* TiMo3Sb4O4F36 [P1]: r2SCAN+rVV10 (remark: the magnetic order is undecided) largest site-resolved magnetic moment 1.73 Bohr magnetons, saturation magnetisation μ_0M_s 0.03 T, energetic preference for ferromagnetism over the lowest-lying alternative ordering 0.0 meV per magnetic atom
* CaNi$_2$Fe(PO$_4$)$_3$ [Imma]: r2SCAN+U largest site-resolved magnetic moment 4.01 Bohr magnetons, saturation magnetisation μ_0M_s 0.00 T, energetic preference for ferromagnetism over the lowest-lying alternative ordering -29 meV per magnetic atom
* Ti$_2$CoNi [P4/mmm]: GGA-PBEsol largest site-resolved magnetic moment 0.71 Bohr magnetons, saturation magnetisation μ_0M_s 0.00 T, modulus of the electron spin polarization P(E$_F$) 0.00 %, energetic preference for ferromagnetism over the lowest-lying alternative ordering -6 meV per magnetic atom
* Sr7CuTi6Ir2O24 [Cm]: r²SCAN (remark: the magnetic order is undecided) largest site-resolved magnetic moment 0.56 Bohr magnetons, saturation magnetisation μ_0M_s 0.07 T, modulus of the electron spin polarization P(E$_F$) 91 %, energetic preference for ferromagnetism over the lowest-lying alternative ordering -1 meV per magnetic atom
* CeAl2Ge2 [P-3m1]: r²SCAN (remark: the magnetic order is undecided) largest site-resolved magnetic moment 1.01 Bohr magnetons, saturation magnetisation μ_0M_s 0.00 T, modulus of the electron spin polarization P(E$_F$) 0.00 %, energetic preference for ferromagnetism over the lowest-lying alternative ordering -2 meV per magnetic atom
* Ca$_3$Co$_2$V$_3$O$_{12}$ [C2/c]: r2SCAN+U (remark: the magnetic order is undecided) largest site-resolved magnetic moment 2.60 Bohr magnetons, saturation magnetisation μ_0M_s 0.17 T, energetic preference for ferromagnetism over the lowest-lying alternative ordering 0.0 meV per magnetic atom
* V4Fe5Zn [P4/mmm]: r²SCAN largest site-resolved magnetic moment 2.53 Bohr magnetons, saturation magnetisation μ_0M_s 0.00 T, modulus of the electron spin polarization P(E$_F$) 0.00 %
* Y$_8$Al$_7$VO$_{24}$ [P$\bar{1}$]: r2SCAN0 (remark: the magnetic order is undecided) largest site-resolved magnetic moment 1.51 Bohr magnetons, saturation magnetisation μ_0M_s 0.06 T